First-principles data

formula	space group	theory	field gradient Vzz (Cr) [×10²¹ V/m²]	field gradient's asymmetry (Cr)	quadrupole coupling size (Cr) [MHz]	highest NQR line (Cr) [MHz]
CrNi5Ir6	C2/m	DFT (r2SCAN)	-2.74	0.68	9.96	5.35